Simulation summary

compound & space group & system & functional & remark & change in the relaxed work of separation per Ru atom (its segregation energy from the crystal to the new surface, negative if it embrittles) [eV] & relative change in the relaxed work of separation (from the pure crystal's) [%] \\
\hline
molybdenum & Im$\bar{3}$m & (100) cleavage through a layer of substitutional Ru on Mo sites, 2.52 Ru per nm² or 1 per 4 primitive cells of the plane, neutral cell, cut between atomic planes 1.58 Å apart & PBEsol on rescaled r2SCAN geometries & the same calculation in r2SCAN missed its lab check; may be of another magnetic state & -1.20 & -6.9 \\